Simulation summary

When interstitial O in hexagonal La2O3 [P-3m1] (charge 0, at a 6-fold site of O, Ci but nearly C2h symmetry, atom: the defect's O, with 1 O and 4 La as neighbours) is calculated with DFT-r2SCAN, the largest eigenvalue of the on-site force-constant matrix (all other atoms held fixed) is 27.8 eV/Å², the intermediate principal value of the onsite force-constant tensor Φ_ii (all other atoms clamped) is 7.42 eV/Å² and the on-site force constant along the softest direction (all other atoms fixed) is 4.49 eV/Å². We ran DFT-r2SCAN on Ti incorporated on the Hf sublattice next to P incorporated on the Si sublattice (TiHf–PSi) in zircon-type HfSiO4 (charge -1, Cs symmetry, atom: the defect's P, with 4 O as neighbours) and found that its largest eigenvalue of the on-site force-constant matrix (all other atoms held fixed) is 70.9 eV/Å², its intermediate principal value of the onsite force-constant tensor Φ_ii (all other atoms clamped) is 67.6 eV/Å² and its on-site force constant along the softest direction (all other atoms fixed) is 50.4 eV/Å².